{"formula": "RuPdGe2", "sg": "Pmn21", "case": "+1.5% biaxial (100) strain at constant perpendicular cell length", "xc": "r²SCAN", "energy relative to the unstrained cell [meV/atom]": 8.787, "mean in-plane stress, positive in tension [GPa]": 6.125}
{"formula": "1T-SnSe2", "sg": "P-3m1", "xc": "GW (G0W0@LDA)", "calculated band gap [eV]": 0.7, "experiment": "band gap = 1.0 eV (CdI2 type (C6), indirect)"}
{"formula": "ordered MoS1.75Se0.25", "sg": "Pm", "case": "(001)-plane biaxial strain: -4.5%", "xc": "HSE06@PBE", "calculated band gap [eV]": 1.4}
{"formula": "ZnSnN2", "sg": "R3m", "xc": "PBEsol", "volume [Å³ per atom]": 14}